Calculated properties

Formula & Symmetry & Case & Functional & Remark & Result \\
\hline
Ir3Si2 & P-3m1 & Cu substituting for Ir (11-fold site), 1 in 18 & HSE & - & density of states N(E) averaged over approximately E$_F$ ± 0.4 eV 0.178 states/eV per atom \\
Ti$_2$PdSi$_2$ & #12 & neutral Pd antisite on the Ti site (site 1 of 2), 30-atom supercell & BEEF-vdW & - & density of states N(E) averaged over approximately E$_F$ ± 0.4 eV 0.595 states/eV per atom \\
W$_5$MoN$_6$ & #156 & neutral W vacancy (site 5 of 5), 48-atom supercell & GGA-PBEsol & - & density of states N(E) averaged over approximately E$_F$ ± 0.4 eV 0.605 states/eV per atom \\
GdNiGa$_4$ & #11 & Zr substitutional on Gd, substituted fraction x = 1/4 & r²SCAN & - & density of states N(E) averaged over approximately E$_F$ ± 0.4 eV 0.300 states/eV per atom; spin polarisation near the Fermi level -1.51 %; total magnetic moment per cell 21.28 Bohr magnetons; highest spin magnetic moment among all atomic sites 7.093 Bohr magnetons \\
Ba$_2$Ga$_3$Si & #69 & - & HSE & - & density of states N(E) averaged over approximately E$_F$ ± 0.4 eV 0.339 states/eV per atom \\
Y$_3$ZrIr$_8$ & #8 & neutral Y vacancy (next to 12 Ir, 1 Y and 3 Zr), 36-atom supercell & MS-PBEl & doubtful: the average over energy may be far from the value at the Fermi level itself, and can even change the other way & density of states N(E) averaged over approximately E$_F$ ± 0.4 eV 0.791 states/eV per atom \\
Y2LuAlN & P4/mmm & - & r²SCAN & - & density of states N(E) averaged over approximately E$_F$ ± 0.4 eV 0.394 states/eV per atom; Y$_3$AlN–Lu$_3$AlN mixing energy (Pm$\bar{3}$m endmembers as reference) 5.767 meV/atom \\
Pd2Si & P31m & Li substituting for Pd (4-fold site), 1 in 18 & r2SCAN+rVV10 & - & density of states N(E) averaged over approximately E$_F$ ± 0.4 eV 0.181 states/eV per atom \\
V$_2$AlC MAX phase & #194 & - & r²SCAN & - & density of states N(E) averaged over approximately E$_F$ ± 0.4 eV 0.537 states/eV per atom \\
Ta5VRhNi & Pmm2 & - & LAK & - & density of states N(E) averaged over approximately E$_F$ ± 0.4 eV 0.777 states/eV per atom \\
Sr4Au4BiSb & P4/m & - & DFT-LDA & - & density of states N(E) averaged over approximately E$_F$ ± 0.4 eV 0.491 states/eV per atom; Sr$_2$Au$_2$Bi–Sr$_2$Au$_2$Sb mixing energy (P4/mbm endmembers as reference) 2.635 meV/atom \\
NiV$_2$Se$_6$ & #12 & Ti substitutional on vanadium, substituted fraction x = 1/6 & HSE06+D3(BJ) & - & density of states N(E) averaged over approximately E$_F$ ± 0.4 eV 0.162 states/eV per atom \\